Simulation summary

Within DFT-r2SCAN, ScRh2Sb(100) (#139) is found to have a surface energy of 1.35 J/m².